First-principles data

TASK run on Al2O6SnSr (space group I-42m, tetragonal), at 6 gigapascals finished: theoretical direct gap Eg,dir = 2.063 eV
MACE-MPA-0 (machine-learned potential) run on GaIn3Se4 (space group Cmmm, orthorhombic) finished: ΔHf = -0.44 eV atom⁻¹